DFT results

* wurtzite BeO (P6₃mc), H–vacancy defect pair (Hᵢ–V(Be)), ground-state structure at each charge state q: r2SCAN (remark: not checked against measurements) transition level ε(+/0) measured from the VBM 0.29 eV, pressure coefficient of ε(+1/0) − E_V -5 meV/GPa, rate of change with pressure of E_C − E_T for the (+1/0) level 54 meV/GPa
* cuprite (Cu₂O), substitutional H impurity at the O site (HO): G0W0@r2SCAN + r2SCAN relaxation energies (remark: spin-orbit coupling matters here, and is left out; the carriers probably lie mostly on the host's atoms; not converged with the cell's size; not checked against measurements) transition level ε(+/0) measured from the VBM 0.88 eV
* zinc-blende GaSb (F-43m), F on Sb's site: r2SCAN+rVV10 with HSE06 band edges (remark: an unsure finite-size correction; spin-orbit coupling matters here, and is left out) transition level ε(0/2−) measured from the VBM 0.43 eV, transition level ε(0/2−) measured down from the CBM 0.45 eV
* theta-Al₂O₃, H–F defect pair (Hᵢ–F(O)), ground-state structure at each charge state q: HSE06 (remark: not checked against measurements) transition level ε(0/2−) measured from the VBM 6.55 eV, pressure coefficient of ε(0/-2) − E_V 15 meV/GPa, rate of change with pressure of E_C − E_T for the (0/-2) level 30 meV/GPa
* adatom of H on free-standing monolayer MoS2 (2H) under 4% biaxial tension: r2SCAN+rVV10 + SOC (remark: a shallow level, mostly set by the cell's size; depends on the cell's size; such values missed their lab check) transition level ε(+/0) measured from the VBM 0.46 eV, donor ionization energy (+/0) 0.42 eV, ε(+1/0) − E_vac -5.44 eV
* wurtzite AlN, Al vacancy (VAl), total magnetic moment 3 μB for q = 0 and 2 μB for q = -1: r2SCAN (remark: this method missed its lab check) acceptor ionization energy (0/−) 1.52 eV, transition level ε(0/−) measured down from the CBM 3.39 eV
* B-Nb₂O₅, substitutional Y impurity at the Nb site (YNb): HSE06 (remark: the host's gap is unsure) transition level ε(0/2−) measured from the VBM 1.58 eV, transition level ε(0/2−) measured down from the CBM 2.60 eV
* tetragonal PbTiO₃, substitutional Ga impurity at the Pb site (GaPb): DD-RSH-CAM (remark: this method missed its lab check) transition level ε(+/−) measured from the VBM 2.61 eV, transition level ε(+/−) measured down from the CBM 1.27 eV
* Se-substitutional Sn in freestanding ML 1T-SnSe₂: r2SCAN+rVV10 (remark: the same atoms are lower as another defect; such values missed their lab check) transition level ε(2+/+) measured from the VBM -0.10 eV, transition level ε(2+/+) measured down from the CBM 1.20 eV, ε(+2/+1) − E_vac -6.43 eV
* Y_ad on free-standing ML InSe: r2SCAN+rVV10 (remark: the same atoms are lower as another defect; such values missed their lab check) transition level ε(+/0) measured from the VBM 1.39 eV, donor ionization energy (+/0) 0.68 eV, ε(+1/0) − E_vac -4.88 eV, acceptor ionization energy (0/−) 1.90 eV, transition level ε(0/−) measured down from the CBM 0.17 eV, ε(0/-1) − E_vac -4.37 eV
* H_ad on free-standing puckered single-layer SnSe: rev-vdW-DF2 (remark: one charge is never the lowest in HSE06 (negative U); such values missed their lab check) transition level ε(+/0) measured from the VBM 0.35 eV, donor ionization energy (+/0) 0.67 eV, ε(+1/0) − E_vac -4.19 eV, acceptor ionization energy (0/−) 0.63 eV, transition level ε(0/−) measured down from the CBM 0.39 eV, ε(0/-1) − E_vac -3.91 eV
* α-quartz SiO₂, H–F defect pair (Hᵢ–Fᵢ), total magnetic moment 1 μB for q = -1 and 0 μB for q = -2: DD-r2SCAN (remark: one charge is never the lowest (negative U); the pair isn't bound at some charges) transition level ε(−/2−) measured from the VBM 7.20 eV, transition level ε(−/2−) measured down from the CBM 3.38 eV
* HfZrO₄ (Pc), Zr vacancy (VZr), total magnetic moment 1 μB for q = -3 and 0 μB for q = -4, metastable configuration at q = -4: HSE06 (remark: one charge is never the lowest (negative U)) transition level ε(3−/4−) measured from the VBM 1.82 eV, transition level ε(3−/4−) measured down from the CBM 3.80 eV
* monoclinic HfO₂ (P2₁/c), H–C defect pair (Hᵢ–C(O)), ground-state structure at each charge state q: DD-r2SCAN (remark: not checked against measurements) transition level ε(3+/+) measured from the VBM 2.93 eV, pressure coefficient of ε(+3/+1) − E_V -5 meV/GPa, rate of change with pressure of E_C − E_T for the (+3/+1) level 13 meV/GPa
* diamond cubic Si (Fd-3m), C on Si's site next to interstitial F, in its lowest form at each charge: DD-r2SCAN transition level ε(+/−) measured from the VBM 0.81 eV, pressure coefficient of ε(+1/-1) − E_V -18 meV/GPa, rate of change with pressure of E_C − E_T for the (+1/-1) level 1 meV/GPa
* an extra Cu atom in amorphous GeSe, mean over cells' lowest sites: HSE06 on r2SCAN geometries (remark: not checked against measurements; a learned potential made the glass) transition level ε(+/−) measured from the VBM 0.67 eV
* ZrO2 (Pca21), Ag on Zr's site: G0W0@r2SCAN + r2SCAN relaxation energies (remark: less sure for a partly filled d or f shell; the host's gap may be too narrow; not converged with the cell's size; not checked against measurements) transition level ε(+/0) measured from the VBM 0.65 eV, acceptor ionization energy (0/−) 1.05 eV, transition level ε(−/2−) measured from the VBM 1.83 eV, transition level ε(2−/3−) measured from the VBM 2.83 eV
* zinc blende GaAs, interstitial Au (Auᵢ): r2SCAN with HSE06 band edges (remark: a lower state may be missing; spin-orbit coupling matters here, and is left out; less sure for a partly filled d or f shell) transition level ε(+/−) measured from the VBM 1.16 eV, transition level ε(+/−) measured down from the CBM 0.20 eV
* tetragonal rutile SnO₂, interstitial Ru (Ruᵢ): DD-RSH-CAM (remark: a lower state may be missing; less sure for a partly filled d or f shell; the host's gap may be too wide; this method missed its lab check) transition level ε(4+/3+) measured from the VBM 1.61 eV, transition level ε(4+/3+) measured down from the CBM 2.53 eV, transition level ε(3+/2+) measured from the VBM 2.78 eV, transition level ε(3+/2+) measured down from the CBM 1.36 eV
* Sn-substitutional S in freestanding ML 1T-SnS₂: HSE06 (remark: a charge is only barely stable; such values missed their lab check) acceptor ionization energy (0/−) 2.44 eV, transition level ε(0/−) measured down from the CBM 0.09 eV, ε(0/-1) − E_vac -5.01 eV, transition level ε(−/2−) measured from the VBM 2.78 eV, transition level ε(−/2−) measured down from the CBM -0.25 eV, ε(-1/-2) − E_vac -4.67 eV
* zinc blende GeSi (F4̄3m), substitutional Li impurity at the Si site (LiSi): HSE06 (remark: may be too deep) acceptor ionization energy (0/−) 0.35 eV, transition level ε(0/−) measured down from the CBM 0.74 eV, transition level ε(−/2−) measured from the VBM 0.68 eV, transition level ε(−/2−) measured down from the CBM 0.42 eV
* rock salt MgO, O vacancy (VO), ground-state structure at each charge state q: DD-r2SCAN (remark: not checked against measurements) transition level ε(2+/+) measured from the VBM 3.56 eV, pressure coefficient of ε(+2/+1) − E_V -22 meV/GPa, rate of change with pressure of E_C − E_T for the (+2/+1) level 86 meV/GPa
* Dy2O3 (Ia-3), interstitial W: DD-RSH-CAM (remark: a lower state may be missing; spin-orbit coupling matters here, and is left out; less sure for a partly filled d or f shell; a charge may not be stable; the host's gap may be too wide; this method missed its lab check) transition level ε(5+/4+) measured from the VBM 2.52 eV, transition level ε(5+/4+) measured down from the CBM 4.22 eV, transition level ε(4+/3+) measured from the VBM 2.71 eV, transition level ε(4+/3+) measured down from the CBM 4.03 eV
* InGaZnO₄ (P2/m), substitutional S impurity at the O site (SO), ordered-cation cell, O site, neighbours 1 Ga + 3 In, d_avg = 2.15 Å, M = 0 μB (q = +6), M = 1 μB (q = +5), metastable at q = +6: HISS (remark: it has rearranged away from the named sites; the same atoms are lower as another defect; one charge is never the lowest (negative U); an unsure charge correction; this method missed its lab check) transition level ε(6+/5+) measured from the VBM 2.10 eV, transition level ε(6+/5+) measured down from the CBM 1.94 eV